Simulation summary

- Co1 F7 La1 [P2$_{1}$/c]: r2SCAN+U mean Bader basin volume (La) 17.7 Å³, mean Bader basin volume (Co) 6.1 Å³, mean Bader basin volume (F) 14.4 Å³
- Co6 Ir1 Rh1 [P$\bar{6}$m2]: DFT-r2SCAN shear modulus 86.0 GPa, Young's modulus 231 GPa, Poisson ratio 0.34, density 11.5 g/cm³, hydrostatic bulk modulus 241 GPa, universal anisotropy index 0.31
- Ag2 Bi1 Cs1 S3 [P2$_{1}$/c]: r2SCAN+rVV10 electrons per atom (filled shells, Bi 6p) 2.2, electrons per atom (filled shells, S 3p) 4.9, band centre from the valence band top (filled shells, S 3p) -2.47 eV
- La1 Na3 Nd2 S6 [C2/m]: r2SCAN+rVV10 electrons per atom (filled shells, La 5d) 1.8, electrons per atom (filled shells, La 4f) 0.2, band centre from the valence band top (filled shells, La 4f) -0.79 eV, electrons per atom (filled shells, Nd 5d) 1.8, electrons per atom (filled shells, S 3p) 4.9, band centre from the valence band top (filled shells, S 3p) -1.26 eV
- Cs1 Te2 Tl1 [I4/mcm]: r2SCAN+rVV10 electron mass (in the ab plane) 0.29 m_e, electron mass (along c) 0.27 m_e
- AgHg2NpO6 [P-1]: DFT-HSE06 calculated band gap 1.73 eV
- Mg1 O8 V3 [P2$_{1}$/c]: r2SCAN+U mean Bader basin volume (Mg) 4.8 Å³, mean Bader basin volume (V) 7.4 Å³, mean Bader basin volume (O) 15.2 Å³
- Ba2 Ni1 O6 Pt1 [Fm$\bar{3}$m]: r2SCAN+U states at Fermi level with spin-orbit coupling 0.34 per eV per atom